First-principles data

non-crystalline In–Ga–Zn oxide with [In]:[Ga]:[Zn] = 5:1:6, O atom (bonded to 2 In and 2 Zn; 2.96 Å from the defect) at an O vacancy (charge 0; the missing O was bonded to 1 In and 2 Zn; nearest metals In at 1.3 Å, Zn at 1.7 Å, Zn at 2.7 Å, Zn at 2.8 Å and Zn at 3.2 Å) by r2SCAN (remark: such values missed their lab check; a learned potential made the glass; includes a lasting rearrangement of the glass; the sign means little, as η is near 1) → C_Q(¹⁷O) 3.95 MHz, EFG asymmetry parameter η 0.95
Zr(NEtMe)4 adsorbed on bare Si0.5Ge0.5(100), with buckled dimers (p(2×2)), associative (non-dissociative) adsorption at 0.41 nm⁻² by ωB97M-V//r2SCAN+rVV10 (remark: the same calculation in r2SCAN+rVV10 missed its lab check; partly dissociated, with a bond stretched by over 18%; one random arrangement of the alloy) → electronic adsorption energy ΔE_ads, exothermic negative -4.31 eV
the gas-phase dissociative ionization e⁻ + Se(NH2)(NHtBu) → Se(NH2)⁺ + NHtBu + 2 e⁻ by r2SCAN-D4//ωB97X-D3(BJ) (remark: not checked against measurements) → thermochemical threshold at 0 K 10.58 eV
wurtzite Al0.75Sc0.25N with As on 2.08% of the anion sites, stress-free, one quasi-random Al36Sc12N47As cell, lowest unconstrained path found for polarization reversal in 48 formula units by HSE06 on r2SCAN+rVV10 geometries → calculated band gap E_g (at the transition state) 3.63 eV
OH-terminated amorphous Ta2O5 (4.7 OH nm⁻²), C atom (in C4H10Al; bonded to 2 H, C and Al; one of 2 alike) of the adsorbed product of the step O-H* + AlEt3 → O-AlEt2* + C2H6, areal coverage of 0.79 per square nanometer by r2SCAN ΔSCF on r2SCAN+rVV10 geometries (remark: not checked against measurements; one small patch, and a learned potential made the glass; the surface is metastable, as it has a lower form; the product may have lower forms) → C 1s core-level shift vs. C bonded to 2 H, C and Al in gas-phase Al(C2H5)3 -1.90 eV, initial-state part of the C 1s binding-energy shift relative to C bonded to 2 H, C and Al in gaseous AlEt3 -0.95 eV, ΔBE_FS of C 1s relative to C bonded to 2 H, C and Al in gaseous TEAl -0.95 eV
reaction MoF6(g) + 14 SiHCl3(g) → MoSi2(s) + 21/2 SiCl4(g) + 3/2 SiF4(g) + 7 H2(g) by rev-vdW-DF2 (remark: this method missed its lab check, putting depositions too far uphill) → reaction energy (electronic) -7.38 eV, free energy change of the reaction at 200 °C, 1 bar of each gas -8.62 eV, free energy change of the reaction at 300 °C, 1 bar of each gas -8.82 eV, free energy change of the reaction at 400 °C, 1 bar of each gas -9.03 eV
Pb2ZrTiO6 (R3m), Be on Ti's site by HSE06 (remark: a further charge may be stable) → highest stable charge state 0.00 e, lowest charge state that is stable -2 e
a 6-layer stack of WS2 in AbA BcB CaC BcB CaC BcB stacking, sites lettered from the bottom, anions in capitals by rev-vdW-DF2 with spin-orbit coupling (remark: not checked against measurements) → CBM weight on layer 5 from the bottom 10 %, CBM weight on layer 6 from the bottom 5 %